With r2SCAN+rVV10, we obtain for an interstitial Ru atom (Ru_i) in wurtzite CdS (remark: the spin is unsure; a lower state may be missing) a local magnetic moment on the Ru atom in charge state 0, within its PAW sphere of 1.68 Bohr magnetons.